Computed values

wurtzite beryllium oxide in P6₃mc, no. 186, Nᵢ diffusion, path: the lowest for long-range travel, charge -3 / r2SCAN meta-GGA (remark: it may have changed its form; not checked against measurements) / activation energy for migration under -2% biaxial strain in the (001) plane 2.944 eV